Calculations on a (0001) slab of Sc₄ZnAl₃ (R3̄m) with r²SCAN yield a surface energy γ of 1.55 J m⁻².
With r2SCAN+rVV10, we obtain for a (100) slab of Bi₂OF₄ (C2/c) a surface energy γ of 0.49 J m⁻².
Calculations on the (110) surface of Na2Te (Fm-3m) with r²SCAN yield a surface energy γ of 0.29 J m⁻².
With r²SCAN, we obtain for the (110) surface of NbFe3Ni12 (Im-3m) a surface energy γ of 2.58 J m⁻².
With r²SCAN, we obtain for the (105) surface of Fe7Ni3 (P4/mmm) a surface energy γ of 2.39 J m⁻².
With r2SCAN+rVV10, we obtain for a (331) slab of face-centered cubic praseodymium a surface energy γ of 1.04 J m⁻².
With r2SCAN+rVV10, we obtain for a (112̄0) slab of Mg₄ZnTe₅ (R3m) a surface energy γ of 0.45 J m⁻².
Calculations on a (201̄) slab of Li₅ReO₅ (C2/m) with r²SCAN (remark: may be polar) yield a surface energy γ of 1.07 J m⁻².
Calculations on a (210) slab of CsCl-type ScMg with r²SCAN yield a surface energy γ of 1.17 J m⁻².
Calculations on a (011) slab of Cs₂ZnZrSe₄ (Fddd) with r2SCAN+rVV10 yield a surface energy γ of 0.21 J m⁻².
With r2SCAN+rVV10, we obtain for a (110) slab of RhPt₃Sb₈ (P2/m) a surface energy γ of 1.03 J m⁻².
With r²SCAN, we obtain for the (20-21) surface of Sc2SbTe (P63/mmc) a surface energy γ of 0.78 J m⁻².
With r²SCAN, we obtain for a (101̄1) slab of ScAuGe (P6₃mc) a surface energy γ of 1.37 J m⁻².
Calculations on a (0001) slab of YVNi₂Sn₂ (R3m) (treated as non-magnetic) with r²SCAN (remark: may be polar) yield a surface energy γ of 1.31 J m⁻².
With r²SCAN, we obtain for the (001) surface of MgSnAsP (I212121) a surface energy γ of 0.76 J m⁻².
With r²SCAN, we obtain for a (112) slab of Cu₂SnTeS₂ (Imm2) (remark: may be polar) a surface energy γ of 0.33 J m⁻².
With r²SCAN, we obtain for a (120) slab of MnAu₅ (Pmmn) a surface energy γ of 1.04 J m⁻².
Calculations on a (211) slab of Ba₂S₃ (I4₁md) with r²SCAN yield a surface energy γ of 0.49 J m⁻².
Calculations on the (221) surface of SrPd4Sb2 (P42/mnm) with r²SCAN yield a surface energy γ of 0.89 J m⁻².
Calculations on the (100) surface of Zr3Al2N (P4132) with r²SCAN yield a surface energy γ of 1.99 J m⁻².
With r²SCAN, we obtain for a (022̄1) slab of ScHf₃Co₈ (R3m) a surface energy γ of 2.54 J m⁻².
With r²SCAN, we obtain for a (201̄) slab of Ba₂Bi₂O₂Te₃ (C2/m) a surface energy γ of 0.21 J m⁻².
Calculations on a (131̄) slab of W₃Al₂Si₄ (C2) with r²SCAN yield a surface energy γ of 2.20 J m⁻².
With r2SCAN+rVV10, we obtain for the (101) surface of Ag2GaTe3 (Imm2) (remark: perhaps lowered by a distortion) a surface energy γ of 0.36 J m⁻².